Computed values

When CHF3 on the (001) face of fluorinated monoclinic HfO2 with 7.6 bridging F/nm² (adsorbed without dissociation, 0.95/nm²) is calculated with RPBE-D3//r²SCAN+rVV10 (remark: not checked against measurements; one of several forms of this termination; the surface is metastable, as it has a lower form), the adsorption energy, defined as E(adsorbate/surface) − E(surface) − E(free adsorbate) is -0.33 eV.
We ran harmonic transition-state theory on optB88-vdW//rev-vdW-DF2 on CpH(ads) → Cp(ads) + H(ads) on Si-terminated NiSi2(111) (remark: the same calculation in rev-vdW-DF2 missed its lab check on barriers) and found that its base-10 logarithm of the forward reaction rate constant in s⁻¹ at 200 °C is 2.3, its base-10 logarithm of the forward reaction rate constant in s⁻¹ at 300 °C is 4.4, its base-10 logarithm of the forward reaction rate constant in s⁻¹ at 400 °C is 5.9, its log10 of the backward rate constant in site⁻¹ s⁻¹ at 300 °C and unit coverages is 4.6 and its base-10 logarithm of the reactive sticking coefficient at 300 °C is -1.5.
We ran ωB97X-D3(BJ) on the Pt(CH3)2(CO)2 + HCl → Pt(CH3)Cl(CO)2 + CH4 protolysis transition state in the gas phase (singlet-state reaction) and found that its imaginary-mode wavenumber (magnitude) is 1036 cm⁻¹, its additional inter-reactant Pt–H bond distance is 1.94 Å, its bond order (Mayer) of the additional Pt···H bonding interaction between the reactants is 0.14 and its total Hirshfeld charge of the reactant 1 fragment is 0.37 e.
We ran LAK on r²SCAN geometries on a Ga atom (bonded to 4 O; to 5 O without the defect; 2.51 Å from the defect) at an O vacancy (charge 0; the missing O was bonded to 3 In and 1 Ga; nearest metals In at 1.9 Å, In at 2.0 Å, In at 2.5 Å, Ga at 2.5 Å and Ga at 2.9 Å) in amorphous InGaZnO4 (remark: such values missed their lab check; a learned potential made the glass; the sign means little, as η is near 1) and found that its ⁷¹Ga quadrupolar coupling constant C_Q is -17.2 MHz.
When the band of the symmetric C-H stretch of CH3 bonded to C (3 modes per cell) at the reacting site after the step Hf(NEtMe)4 → Hf(NEtMe)3* + NEtMe* on bare (0001)-oriented β-Si3N4 surface (cell covering 1.5 square nanometres) is calculated with r²SCAN+rVV10 (remark: such values missed their lab check in r2SCAN+rVV10; the product may have lower forms), the harmonic wavenumber of the lowest mode in the band is 3004 cm⁻¹, the highest harmonic normal-mode frequency within the band is 3022 cm⁻¹, the harmonic wavenumber ν̃ probed by a surface-normal electric field is 3010 cm⁻¹ and the harmonic wavenumber for an electric field parallel to the surface is 3016 cm⁻¹.
When aluminum- and fluorine-doped Hf0.5Zr0.5O2 in the nonpolar Pbcn o-phase (3.12% of cation sites and 1.56% of anion sites, respectively) (no applied stress, one SQS realization with cell contents Zr16Hf15AlO63F) is calculated with HSE06 on r²SCAN+rVV10 geometries (remark: not checked against measurements), the theoretical energy gap (counting any defect levels) is 6.2 eV.
We ran DD-RSH-CAM on P_{O} in rutile germanium dioxide (remark: a further charge may be stable; this method missed its lab check) and found that its highest stable charge q is 5 e and its minimum stable charge state is -1 e.
When an O atom (bonded to 4 In at 2.12 to 2.36 Å) in amorphous In-Ga-Zn oxide (In:Ga:Zn = 3:1:2) (defect-free, quenched sample 3) is calculated with r²SCAN with semicore states (remark: such values missed their lab check; a learned potential made the glass), the ¹⁷O QCC (C_Q) is 2.98 MHz.
We ran LAK on r²SCAN geometries on a Ga atom (bonded to 4 O at 1.79 to 1.86 Å) in amorphous gallium zinc oxide with an atomic Ga:Zn ratio of 5:1 (quenched structure 2, no defects) (remark: such values missed their lab check; a learned potential made the glass) and found that its ⁷¹Ga quadrupolar coupling constant C_Q is -14.7 MHz.
We ran hybrid DFT (HSE06) on Cu_{Si} in α-quartz silica (space group P3221) (charge -2, spin 1/2, about C2 symmetry, nucleus: Cu with 4 O at 1.87 to 1.93 Å, part of the defect and with the most spin) and found that its Voronoi atomic spin population ρ is 0.822 electrons, its s contribution to the site's PAW-sphere spin magnetisation is 0.008 electrons, its Np↑ − Np↓ in the atom's PAW sphere is 0.006 electrons and its Nd↑ − Nd↓ in the atom's PAW sphere is 0.801 electrons.
We ran HSE06 on r²SCAN+rVV10 geometries on a free-standing (011) film of 8 cation layers cut from polar orthorhombic (Pca21) Hf0.5Zr0.5O2 (polar axis c, Hf and Zr in alternate planes, with 2 × (OH⁻ added on the positive face and H⁺ added on the negative face) per 37 Å² cell) (remark: not checked against measurements; sensitive to the arrangement of H) and found that its electron potential energy in vacuum outside the positive polar surface minus that outside the negative one is 0.91 eV.
When regular O site near the interface between amorphous In3GaZn2O8 and amorphous HfO2 on top of it (0.5 Å into the amorphous In3GaZn2O8 from interface 1, total charge +1, reaction: O-H → H on another O, sought towards the channel's middle) is calculated with hybrid DFT (HSE06) (remark: one path at one site in one model; not checked against measurements), the back-reaction barrier, Eb,rev is 0.68 eV.
When *C2H5 + *O → *C2H4 + *OH on Ir(111) is calculated with optB88-vdW//rev-vdW-DF2 (remark: not checked against measurements), the reaction energy for separately adsorbed reactants and products is 0.00 eV.
We ran HSE06 ΔSCF on r²SCAN+rVV10 geometries on a surface F atom (bonded to Ga of the adsorbate; 1.1 Å below the adsorbate-free surface's top heavy atom) beside reacted GaEt3 (split into C4H10FGa (with F from the slab, with no bond to the surface) and C2H5 (on Si)) on Si(100)-(2×1) with two F atoms per dimer, one at each end (areal coverage of 0.85 per square nanometer) (remark: its lab check passed, but had no case like this; other products may be lower) and found that its F 1s binding energy (referenced to the vacuum level of the adsorbate-free surface, calibrated to one measured line) is 689.92 eV.
When Ge substituting for one Ta atom at a depth of 4.2 Å in Si-terminated TaSi2(10-12) is calculated with RPBE on rescaled rev-vdW-DF2 geometries (remark: the same calculation in rev-vdW-DF2 missed its lab check on pure metals), the Ge_Ta defect formation energy with chemical potentials from solid Ge and solid Ta is 4.30 eV.
When a (001)-oriented SrVO3/P4mm-PbTiO3/SrVO3 heterostructure with SrO-terminated electrodes under short-circuit boundary conditions (17 cation planes with TiO2 outermost, SrVO3 (Pm-3m perovskite) strained to the film's in-plane cell, sharp-interface monodomain model) is calculated with PBEsol with a finer k-mesh on r²SCAN+rVV10 geometries (remark: the same calculation in HSE06 missed its lab check; sensitive to spin; carriers spilled into the film in r2SCAN+rVV10, so barriers and fields reflect a pinned band edge, not the interface), the electron Schottky barrier height with polarization pointing away from the interface is 0.72 eV, the electron Schottky barrier height with polarization pointing toward the interface is -0.43 eV, the φBp at the interface where P points from the electrode into the film is 0.90 eV and the p-type SBH (polarization into the interface) is 2.05 eV.
We ran hybrid DFT (HSE06) on a Si DB with three Si nearest neighbours near the interface of Si(001)/SiO2/HfO2:Al (0.7 Å deep in Si, interface 1, top SiO2/Si(001) interface) (remark: one site in one model; this method failed its lab check) and found that its energy of the +1/0 charge transition level above the valence-band maximum of silicon is 0.02 eV, its energy from the +1/0 defect level up to the conduction band minimum of silicon is 1.10 eV, its E(+1/0) − EV, with EV of amorphous SiO2 is 3.63 eV, its E_CBM(a-SiO2) − ε(+1/0) is 3.84 eV, its E(+1/0) − EV, with EV of amorphous HfO2 is 3.39 eV and its E_CBM(a-HfO2) − ε(+1/0) is 2.17 eV.
When Sb_{Ga} in zinc blende gallium arsenide (space group F-43m) (electrically neutral) is calculated with HSE06 (partly with r²SCAN force constants) + T-matrix and Boltzmann transport (remark: the same calculation in r2SCAN missed its lab check; rough, as its electronic state depends on the k-points; the force constants are rough), the kL (300 K, defect conc. 1e17 cm⁻³) is 45.7 W/(m·K), the lattice component of the thermal conductivity at 300 K with 1 × 10¹⁸ defects per cm³ is 42.5 W/(m·K), the 300 K lattice thermal conductivity at a defect density of 1E19 cm-3 is 31.8 W/(m·K), the phononic thermal conductivity at 300 K with 1 × 10²⁰ defects per cubic centimeter is 16.4 W/(m·K) and the lattice thermal conductivity at 300 K for a defect concentration of 1 × 10²¹ cm⁻³ is 5.08 W/(m·K).
When CH2C* → CHC* + H* on the Si-terminated (10-11) surface of hexagonal MoSi2 is calculated with harmonic transition-state theory on RPBE//rev-vdW-DF2, the base-10 logarithm of the forward reaction rate constant in s⁻¹ at 200 °C is -2.1, the base-10 logarithm of the forward reaction rate constant in s⁻¹ at 300 °C is 0.5, the base-10 logarithm of the forward reaction rate constant in s⁻¹ at 400 °C is 2.4 and the log10 of the backward rate constant in site⁻¹ s⁻¹ at 300 °C and unit coverages is 1.4.
When CHF3/H(1 ML, fcc)/Ru(0001) (adsorbed without dissociation, 0.99/nm²) is calculated with r²SCAN+rVV10, the net charge of the adsorbed species by Bader partitioning is -0.03 e and the adsorption-induced work function change is 0.26 eV.
We ran BEEF-vdW on rescaled rev-vdW-DF2 geometries on Cl in place of one Ni atom 5.0 Å below the Ni/Si-terminated NiSi(010) surface (axes b < a < c) (remark: the same calculation in rev-vdW-DF2 missed its lab check on pure metals) and found that its formation energy of substitutional Cl on the Ni site, with μ_Cl from gas-phase HCl − ½ H2 and μ_Ni from ferromagnetic bulk Ni is 5.39 eV.
We ran ωB97X-D3(BJ) on gaseous Ta(NtBu)(OH)3⁻ (doublet, anion of: (tert-butylimido)trihydroxotantalum) (remark: the ion is at best metastable) and found that its distance between the tantalum and nitrogen atoms is 1.811 Å, its shortest center-to-ligand Ta-O distance is 1.975 Å, its longest Ta(center)–O(ligand) distance is 2.044 Å, its smallest angle subtended at tantalum by its nitrogen and oxygen neighbours is 109 deg, its widest N–Ta–O angle is 123 deg and its narrowest O–Ta–O angle is 80 deg.
We ran HSE06 on r²SCAN geometries on SnO2 (P42/mnm) with a substitutional selenium concentration of 1.1×10²¹ cm⁻³ (2.08% of the oxygen positions) (periodic array of neutral dopants, at the undoped r2SCAN lattice, site symmetry m, no spin-orbit coupling) (remark: not checked against measurements; another form is close in energy, and other methods may prefer it) and found that its M_rms·V_cell for dopant scattering of electrons (q = 0.65 Å⁻¹, states 1.50 eV from Ec) is 45 eV Å³.
When Zn/Ti co-substituted wurtzite AlN with cation-site fractions of 16.7% Zn and 16.7% Ti ((0001) layer biaxially strained by -1%, one Al32Zn8Ti8N48 quasirandom cell, no configurational averaging) is calculated with r²SCAN+rVV10, the effective coordination of Al atoms is 3.9, the average first-shell bond length of Al is 1.882 Å, the effective coordination of Zn atoms is 3.9, the average first-shell bond length of Zn is 2.013 Å, the effective coordination of Ti atoms is 3.9 and the average first-shell bond length of Ti is 1.913 Å.
We ran r²SCAN+rVV10//rev-vdW-DF2 on CH3O(ads) on IrAl(110), mixed Al–Ir termination (1.02 nm² of surface per periodic cell) (remark: not checked against measurements; the surface itself rearranges) and found that its Ē_f per adsorbate (θ = 6.8 nm⁻², zero of energy: CH4(g), H2O(g), H2(g)) is 0.46 eV, its Ē_f per adsorbate (θ = 7.8 nm⁻², zero of energy: CH4(g), H2O(g), H2(g)) is 0.50 eV, its Ē_f per adsorbate (θ = 8.8 nm⁻², zero of energy: CH4(g), H2O(g), H2(g)) is 0.54 eV, its Ē_f per adsorbate (θ = 9.8 nm⁻², zero of energy: CH4(g), H2O(g), H2(g)) is 0.62 eV and its Ē_f per adsorbate (θ = 11.7 nm⁻², zero of energy: CH4(g), H2O(g), H2(g)) is 0.81 eV.
We ran DFT (r2SCAN) on a Ga atom (neighbours O at 1.82, 1.88, 1.89 and 1.92 Å; nearest metal Ga at 3.15 Å; 4.19 Å from the defect) at an O vacancy (charge +1; the missing O was bonded to 3 Ga; nearest metals Ga at 1.8 Å, Ga at 1.8 Å, Ga at 2.8 Å, Ga at 3.1 Å and Ga at 3.6 Å) in amorphous Ga2O3 (remark: not checked against measurements; a learned potential made the glass; this method's Ga and In couplings were 30 to 70% too small in two measured radicals; the isotropic part lacks core polarization; this form is never the stable one in HSE06) and found that its Fermi contact term of the ⁶⁹Ga nucleus is 67.3 MHz, its principal ⁶⁹Ga hyperfine coupling constant of smallest magnitude is 64.2 MHz, its principal value of A(⁶⁹Ga) with the second-largest magnitude is 64.3 MHz and its ⁶⁹Ga HFC tensor principal value of greatest magnitude is 73.3 MHz.
We ran HSE06 on r²SCAN geometries on the I2 stacking fault on (0001) in aluminum nitride (space group P63mc) (in-plane biaxial strain of −2% (negative = compressive)) and found that its −eΔφ across the fault, going toward the cation face (φ = electrostatic potential) is -0.456 eV.
When the gas-phase reaction SeMe(OH) → SeMe + OH is calculated with ωB97M(2)//PBE0-D3(BJ) (remark: not checked against measurements), the bond dissociation enthalpy at 298 K is 271.6 kJ mol⁻¹.
When the first intermediate in the aqueous cleavage of the Ge-O bond of GeF3-OGe(OH)3 (a cluster model of GeO2) by HCl (3 further explicit waters, etchant at 1 mol/L, its parts already together, associative path; at this point: adduct) is calculated with ωB97M-V/SMD//B3LYP-D4, the Wiberg bond index of the Ge–O bond to the leaving group is 0.73, the IAO partial charge of the central Ge is 1.91 e and the q_IAO(leaving O) is -0.93 e.
We ran hybrid DFT (HSE06) on a Cu_{Zn}-F_{O} pair in zincite (zinc oxide) (charge +1, spin 1/2, about Cs symmetry, nucleus: Cu with 3 O at 1.87 to 1.90 Å, part of the defect and with the most spin) (remark: not checked against measurements) and found that its copper-63 quadrupolar coupling constant is 68.4 MHz and its EFG asymmetry parameter η is 0.41.
When N_O in amorphous In-Ga-Zn-O (In:Ga:Zn = 1:4:1) (O site originally coordinated by two Ga at 1.82 and 1.83 Å and one Zn at 2.02 Å) is calculated with HSE06 (relaxed in HSE06) (remark: a learned potential made the glass; not checked against measurements, and a related check on crystals missed; one site in one model), the reaction energy for filling the oxygen vacancy with ½N2 (charge state 0 → -1, Fermi level at the CBM, negative if favorable) is -0.03 eV and the reaction energy for filling the oxygen vacancy with ½N2 (charge state +2 → -1, Fermi level at the CBM, negative if favorable) is -1.65 eV.
When the reaction [C6H6N]* + RuCp2 → C5H5* + [C6H6N]Ru(C5H5) (RuCp2 = bis(cyclopentadienyl)ruthenium) at a full inhibitor layer of aniline (bound by aniline → C6H6N* + ½ H2; 5.4 per nm²) on clean copper (111) surface (cell footprint 1.48 nm², gas pressure set to 10 Pa) is calculated with transition-state theory on rev-vdW-DF2//r²SCAN+rVV10 (remark: not checked against measurements; a higher saddle may lie on the way; a surface atom is drawn up, over an unknown barrier; an inhibitor lifts off the surface, over an unknown barrier; from a constrained structure, not a true saddle; includes a rearrangement of the surface; the products lie above the transition state; the top may be a constrained point on the way into the layer; with estimated vibrations), the log10 of the first-order rate constant for reaction of the adsorbed species, in s⁻¹, at 250 °C is -19.0.